* ScAgSe$_{2}$ [R$\bar{3}$m], temperature: 600, bands: hse06, doping: 21: Boltzmann transport at a constant relaxation time (r2SCAN's bands fitted to HSE06's, with spin-orbit coupling) p-type Seebeck coefficient S (CRTA, p = 10²¹ cm⁻³, T = 600 K) 96 μV K⁻¹, hole transport effective mass at 600 K and a carrier density of 10²¹ cm⁻³ 0.55 mₑ, p-type Fermi surface complexity factor N$_{v}$*K* (10²¹ cm⁻³, 600 K) 5.4, power factor S²σ at optimal hole doping at 600 K for a relaxation time of 10 fs 48.8 μW/(cm K²), maximum p-type power factor along the best axis at 600 K (τ = 10 fs) 62.3 μW/(cm K²), thermoelectric power factor (PF) anisotropy ratio, best/worst axis, with hole doping optimised for the best axis (T = 600 K) 1.5
* As$_{2}$S$_{3}$ [R$\bar{3}$m], temperature: 600, bands: hse06, doping: 21: Boltzmann transport at a constant relaxation time (r2SCAN's bands fitted to HSE06's, with spin-orbit coupling) p-type Seebeck coefficient S (CRTA, p = 10²¹ cm⁻³, T = 600 K) 129 μV K⁻¹, hole transport effective mass at 600 K and a carrier density of 10²¹ cm⁻³ 0.74 mₑ, p-type Fermi surface complexity factor N$_{v}$*K* (10²¹ cm⁻³, 600 K) 6.2, power factor S²σ at optimal hole doping at 600 K for a relaxation time of 10 fs 66.8 μW/(cm K²), maximum p-type power factor along the best axis at 600 K (τ = 10 fs) 78.5 μW/(cm K²), thermoelectric power factor (PF) anisotropy ratio, best/worst axis, with hole doping optimised for the best axis (T = 600 K) 1.8